First-principles data

| formula | system | functional | remark | result |
|---|---|---|---|---|
| amorphous In-Ga-Zn oxide (In:Ga:Zn = 2:3:1) | O atom (bonded to 3 In; to 3 In and 1 Zn without the defect; 2.33 Å from the defect) at an O vacancy (charge +2; the missing O was bonded to 4 In; nearest metals In at 2.0 Å, In at 2.3 Å, In at 2.3 Å, In at 2.4 Å and Ga at 3.8 Å) | LAK on r²SCAN geometries | such values missed their lab check; a learned potential made the glass; includes a lasting rearrangement of the glass | quadrupole coupling C_Q of ¹⁷O 4.59 MHz |
| am-Ga₂O₃ | O atom (bonded to 3 Ga; 2.62 Å from the defect) at an O vacancy holding two H (charge 0; as two H on metals; the missing O was bonded to 3 Ga; nearest metals Ga at 1.8 Å, Ga at 1.9 Å, Ga at 2.0 Å, Ga at 2.8 Å and Ga at 3.2 Å) | LAK on r²SCAN geometries | such values missed their lab check; a learned potential made the glass | quadrupole coupling C_Q of ¹⁷O 4.97 MHz |
| amorphous In-Ga oxide (In:Ga = 1:5) | O atom (bonded to 1 In and 2 Ga at 1.84 to 2.13 Å), defect-free, quenched sample 6 | r²SCAN | such values missed their lab check; a learned potential made the glass | quadrupole coupling C_Q of ¹⁷O 5.45 MHz; field-gradient asymmetry η 0.29 |
| amorphous GaZnO_x (Ga/Zn = 5/1) | O atom (bonded to 3 Ga; 3.08 Å from the defect) at an O vacancy (charge +2; the missing O was bonded to 3 Ga; nearest metals Ga at 1.6 Å, Ga at 2.2 Å, Ga at 2.6 Å, Ga at 3.3 Å and Ga at 3.4 Å) | r²SCAN | such values missed their lab check; a learned potential made the glass; includes a lasting rearrangement of the glass | quadrupole coupling C_Q of ¹⁷O 4.91 MHz; field-gradient asymmetry η 0.60 |
| amorphous InZnO_x (In/Zn = 1/3) | O atom (bonded to 1 In and 2 Zn; 3.61 Å from the defect) at interstitial H (charge -1; as H on metal; nearest metals In at 1.8 Å, Zn at 2.5 Å, Zn at 2.6 Å, Zn at 2.7 Å and Zn at 3.2 Å) | r²SCAN | such values missed their lab check; a learned potential made the glass; usually not the lowest form at this charge | quadrupole coupling C_Q of ¹⁷O 4.46 MHz; field-gradient asymmetry η 0.78 |
| amorphous InGaZnO4 (cooled at 3 K/ps) | O atom (neighbours Zn at 1.88 Å (which has 4 O), Zn at 1.93 Å (4 O), Zn at 2.11 Å (4 O), In at 2.13 Å (3 O); 2.5 Å from the defect) at an O vacancy (charge 0; the missing O was bonded to 2 In and 2 Zn; nearest metals In at 1.9 Å, In at 1.9 Å, Zn at 2.2 Å, Zn at 2.3 Å and Ga at 3.4 Å) | r²SCAN | such values missed their lab check; a learned potential made the glass; the sign means little, as η is near 1 | quadrupole coupling C_Q of ¹⁷O 3.45 MHz; field-gradient asymmetry η 0.94 |
| amorphous InZnO_x (In/Zn = 1/2) | O atom (bonded to 1 In and 3 Zn; 2.79 Å from the defect) at an O vacancy with one H 2.9 Å away (charge -1; as H on metal; the missing O was bonded to 4 Zn; the metals nearest to the vacant site are Zn at 1.5 Å, Zn at 1.6 Å, Zn at 1.8 Å, Zn at 2.3 Å and Zn at 3.2 Å) | LAK on r²SCAN geometries | such values missed their lab check; a learned potential made the glass; it may ionize in a larger cell; metals trap two of the electrons, and in HSE06 such forms are almost never as stable as charge +1 | quadrupole coupling C_Q of ¹⁷O 1.62 MHz |
| amorphous phase of In-Ga-Zn-O with 2:1:3 cation stoichiometry | O atom (bonded to 1 In, 1 Ga and 1 Zn; 2.89 Å from the defect) at an O vacancy holding one H (charge -1; as H on metal; the missing O was bonded to 2 In, 1 Ga and 1 Zn; nearest metals In at 1.8 Å, In at 2.2 Å, Ga at 2.4 Å, Zn at 2.8 Å and Zn at 3.4 Å) | HSE06 on r²SCAN geometries | such values missed their lab check; a learned potential made the glass; it may ionize in a larger cell; metals trap two of the electrons, and in HSE06 such forms are almost never as stable as charge +1; includes a lasting rearrangement of the glass | quadrupole coupling C_Q of ¹⁷O -2.36 MHz |
| amorphous GaZnO_x (Ga/Zn = 2/1) | O atom (bonded to 3 Ga and 1 Zn; to 2 Ga and 1 Zn without the defect; 3.60 Å from the defect) at interstitial H (charge -1; as a hydroxyl; nearest metals Ga at 2.2 Å, Ga at 2.2 Å, Zn at 2.4 Å, Ga at 2.9 Å and Ga at 3.1 Å) | r²SCAN | such values missed their lab check; a learned potential made the glass; metals trap two of the electrons; the sign means little, as η is near 1 | quadrupole coupling C_Q of ¹⁷O 2.01 MHz; field-gradient asymmetry η 0.93 |
| amorphous In-Zn oxide (In:Zn = 2:1) | O atom (bonded to 3 In and 1 Zn; 2.99 Å from the defect) at interstitial H (charge -1; as H on metal; nearest metals Zn at 1.7 Å, In at 2.1 Å, In at 3.0 Å, Zn at 3.3 Å and In at 3.9 Å) | HSE06 on r²SCAN geometries | such values missed their lab check; a learned potential made the glass; usually not the lowest form at this charge | quadrupole coupling C_Q of ¹⁷O 3.28 MHz |
| amorphous InGaO_x (In/Ga = 2/1) | O atom (bonded to 1 In and 2 Ga; 2.77 Å from the defect) at an O vacancy (charge +2; the missing O was bonded to 3 In and 1 Ga; nearest metals In at 2.4 Å, Ga at 2.5 Å, In at 2.5 Å, In at 2.6 Å and Ga at 3.3 Å) | r²SCAN | such values missed their lab check; a learned potential made the glass; includes a lasting rearrangement of the glass | quadrupole coupling C_Q of ¹⁷O 5.33 MHz; field-gradient asymmetry η 0.56 |
| amorphous GaZnO_x (Ga/Zn = 1/1) | O atom (bonded to 3 Ga and 1 Zn; to 3 Ga without the defect; 3.84 Å from the defect) at an O vacancy (charge +2; the missing O was bonded to 2 Ga and 1 Zn; nearest metals Ga at 2.0 Å, Ga at 2.1 Å, Zn at 2.1 Å, Ga at 2.2 Å and Ga at 3.2 Å) | LAK on r²SCAN geometries | such values missed their lab check; a learned potential made the glass; includes a lasting rearrangement of the glass | quadrupole coupling C_Q of ¹⁷O 3.60 MHz |
| amorphous Ga-Zn oxide (Ga:Zn = 1:2) | O atom (bonded to 4 Zn; 3.95 Å from the defect) at an O vacancy (charge 0; the missing O was bonded to 1 Ga and 3 Zn; nearest metals Ga at 1.4 Å, Zn at 2.0 Å, Zn at 2.4 Å, Zn at 2.5 Å and Ga at 3.4 Å) | LAK on r²SCAN geometries | such values missed their lab check; a learned potential made the glass; includes a lasting rearrangement of the glass | quadrupole coupling C_Q of ¹⁷O -1.98 MHz |
| amorphous phase of In-Ga-Zn-O with 3:1:2 cation stoichiometry | O atom (bonded to 2 In and 2 Zn; 3.24 Å from the defect) at interstitial H (charge +1; as a hydroxyl; nearest metals Zn at 2.3 Å, Zn at 2.5 Å, Zn at 2.8 Å, Ga at 3.1 Å and Zn at 3.1 Å) | HSE06 on r²SCAN geometries | such values missed their lab check; a learned potential made the glass; the sign means little, as η is near 1 | quadrupole coupling C_Q of ¹⁷O -1.81 MHz |
| amorphous In-Zn oxide (In:Zn = 1:1) | O atom (bonded to 1 In and 3 Zn; 2.73 Å from the defect) at an O vacancy (charge +2; the missing O was bonded to 2 In and 2 Zn; nearest metals Zn at 2.4 Å, In at 2.5 Å, Zn at 2.7 Å, In at 2.8 Å and Zn at 2.9 Å) | HSE06 on r²SCAN geometries | such values missed their lab check; a learned potential made the glass | quadrupole coupling C_Q of ¹⁷O -2.45 MHz |
| amorphous InZnO_x (In/Zn = 1/5) | O atom (bonded to 2 In and 2 Zn; 3.14 Å from the defect) at an O vacancy (charge 0; the missing O was bonded to 2 In and 2 Zn; nearest metals In at 1.5 Å, Zn at 2.0 Å, In at 2.5 Å, Zn at 2.5 Å and Zn at 3.3 Å) | r²SCAN | such values missed their lab check; a learned potential made the glass; includes a lasting rearrangement of the glass; the sign means little, as η is near 1 | quadrupole coupling C_Q of ¹⁷O -1.89 MHz; field-gradient asymmetry η 0.97 |